Computed values

| Formula | Space group | Theory | Mean density of states in a window of roughly ±0.4 eV centred on E_F [states/eV per atom] |
|---|---|---|---|
| Fe₂Al₃Ga | Fd3̄m, No. 227 | HSE06 | 0.331 |
| TaMo₃S₈ | Imm2, No. 44 | rVV10 | 0.286 |